Simulation summary

r²SCAN gives a pair made of Al-site Ge and a H interstitial in alpha-aluminium oxide (q = 0) a mean QTAIM charge q(O) of 3 atoms 1.9 Å from the centre of the defect of -1.59 e, a mean QTAIM charge q(O) of 3 atoms 2.6 Å from the centre of the defect of -1.58 e, a mean QTAIM charge q(O) of 3 atoms 2.7 Å from the centre of the defect of -1.68 e, a mean QTAIM charge q(Al) of 4 atoms 2.9 Å from the centre of the defect of 2.52 e, a Bader charge on a single Al atom at 3.5 Å from the defect centre of 2.52 e and a mean QTAIM charge q(O) of 2 atoms 4.2 Å from the centre of the defect of -1.68 e.
r²SCAN on r²SCAN+rVV10 geometries predicts that a surface O atom (bonded to 3 Hf; 1.0 Å below the surface's top heavy atom; one of 6 alike) of pristine (-111) facet of m-HfO2 has a ground-state Bader charge of O of -1.31 e, a net Bader charge of the core-ionized oxygen atom, core-hole charge included of -0.79 e and a highest minus lowest initial-state O 1s core-level shift (CLS) among like atoms of 0.24 eV.
r²SCAN on r²SCAN+rVV10 geometries predicts that a surface O atom (bonded to Si, and to Hf of the adsorbate; 0.3 Å below the adsorbate-free surface's top heavy atom) beside the adsorbed product of the step Hf-O-H* + Ti(OMe)4 → Hf-O-Ti(OMe)3* + MeOH (earlier: HfCl4 binds at O-H and loses Cl as HCl, then H2O replaces the grafted group's Cl with OH, releasing HCl (three times)) on α-cristobalite SiO2(101) surface with 4.9 single silanol groups per nm² (adsorbed at a surface density of 0.61 × 10¹⁴ per cm²) (remark: the product may have lower forms) has a ground-state Bader charge of O of -1.47 e and a net Bader charge of the core-ionized oxygen atom, core-hole charge included of -0.83 e.
r²SCAN on r²SCAN+rVV10 geometries predicts that a surface O atom (bonded to Ir, and to C of the adsorbate; 0.8 Å above the adsorbate-free surface's top heavy atom) beside intact adsorbed pyrrole on Ir(111), with a quarter layer of O in fcc hollows (2×2) (coverage 0.98 per nm²) (remark: a bond of the surface opens) has a ground-state Bader charge of O of -1.08 e and a net Bader charge of the core-ionized oxygen atom, core-hole charge included of -0.69 e.
r²SCAN gives a pair made of Sn-site In and Sn-site Nb in rutile stannic oxide (space group P4_2/mnm, tetragonal) (charge 0, atom: O with 1 Nb at 1.91 Å, 1 Sn at 2.08 Å and 1 In at 2.25 Å, 1.9 Å from the defect) a ground-state Bader charge of O of -1.21 e and a Bader charge difference Δq of O (defective minus pristine crystal) of 0.08 e.
r²SCAN on r²SCAN+rVV10 geometries gives a surface O atom (bonded to 2 Zn, and to Si of the adsorbate; accepting an H bond from O; 0.8 Å below the adsorbate-free surface's top heavy atom) beside intact adsorbed SiF4 on amorphous InGaZnO4 with 6.9 OH per nm² (coverage 0.86 per nm²) (remark: one small patch, and a learned potential made the glass; the surface is metastable, as it has a lower form; a bond of the surface opens) a ground-state Bader charge of O of -1.46 e and a net Bader charge of the core-ionized oxygen atom, core-hole charge included of -0.87 e.
r²SCAN on r²SCAN+rVV10 geometries predicts that a surface O atom (bonded to 3 Ru, and to Ti of the adsorbate; 0.1 Å above the adsorbate-free surface's top heavy atom) beside intact adsorbed Ti(NMe2)4 on Ru(0001) slab with an ordered (2×2) overlayer of O adatoms in threefold hcp positions (¼ monolayer) (adsorbed at a surface density of 0.99 × 10¹⁴ per cm²) has a ground-state Bader charge of O of -1.04 e and a net Bader charge of the core-ionized oxygen atom, core-hole charge included of -0.73 e.
r²SCAN gives Ta on Zr's site in monoclinic ZrO2 (space group P21/c) (charge +1, atom: O with 1 Ta at 1.94 Å and 2 Zr at 2.15 to 2.23 Å, 1.9 Å from the defect) a ground-state Bader charge of O of -1.25 e and a Bader charge difference Δq of O (defective minus pristine crystal) of 0.05 e.
r²SCAN gives a missing Ge atom in rutile germanium oxide (charge -4, atom: O with 2 Ge at 1.75 to 1.76 Å, 2.0 Å from the defect) a ground-state Bader charge of O of -1.27 e and a Bader charge difference Δq of O (defective minus pristine crystal) of 0.02 e.
r²SCAN gives In-site Nb in c-indium sesquioxide (net charge +2, at the In lattice position having 6 O atoms 2.13 to 2.23 Å away) a mean QTAIM charge q(O) of 2 atoms 1.9 Å from the centre of the defect of -1.25 e, a mean QTAIM charge q(O) of 2 atoms 2.0 Å from the centre of the defect of -1.25 e, a mean QTAIM charge q(O) of 2 atoms 2.2 Å from the centre of the defect of -1.29 e, a mean QTAIM charge q(In) of 6 atoms 3.4 Å from the centre of the defect of 1.94 e, a mean QTAIM charge q(O) of 2 atoms 3.8 Å from the centre of the defect of -1.28 e and a Bader charge on a single In atom at 3.8 Å from the defect centre of 1.95 e.
r²SCAN on r²SCAN+rVV10 geometries predicts that an O atom (in O2Ru; bonded to Ru, and to 3 Mo of the surface; one of 2 alike) of reacted RuO4 (split into ORu (on Mo) and 3 × O (on Mo)) on Mo(110) (clean surface) (adsorbed at a surface density of 0.89 × 10¹⁴ per cm²) (remark: other products may be lower) has a ground-state Bader charge of O of -1.08 e, a net Bader charge of the core-ionized oxygen atom, core-hole charge included of -0.74 e, an adsorbate Bader electron gain in the core-hole state (overstates charge transfer) of 0.75 and a highest minus lowest initial-state O 1s core-level shift (CLS) among like atoms of 0.15 eV.
r²SCAN predicts that Ti-site Zr in rutile titania (space group P4_2/mnm, tetragonal) (charge 0, atom: O with 2 Ti at 1.93 to 1.95 Å and 1 Zr at 2.07 Å, 2.1 Å from the defect) has a ground-state Bader charge of O of -1.21 e and a Bader charge difference Δq of O (defective minus pristine crystal) of -0.04 e.